Computed values

RuB (ruthenium monoboride) (Immm), (010) facet, 9.8 Å film | PBEsol | E_surf 3.37 J/m2
Cu2HgGeS3Te (Cm), (010) surface, 7.9 Å film | HSE06 | E_surf 0.27 J/m2
Mo3Ru2Ni (P-6m2), (11-20) facet, 6.8 Å film | LDA (remark: doubtful: it includes the strain energy of another functional's geometry) | E_surf 3.17 J/m2
In6Ga2Bi (C2/m), (100) facet, 9.6 Å film | HISS+SOC (remark: doubtful: it includes the strain energy of another functional's geometry) | E_surf 0.38 J/m2
IrB (Pnma), (100) surface, 11.5 Å film | HSE06 (remark: doubtful: it includes the strain energy of another functional's geometry) | E_surf 1.14 J/m2
Pd3Cu (P63/mmc), (0001) facet, 4.4 Å film | PBEsol+SOC | E_surf 1.63 J/m2
Al5NP3As (Imm2), (010) facet, 7.5 Å film | HSE06 (remark: doubtful: it includes the strain energy of another functional's geometry) | E_surf 0.86 J/m2
Y5Ru4Ni (P4/mmm), (101) surface, 13.2 Å film | PBEsol | E_surf 2.01 J/m2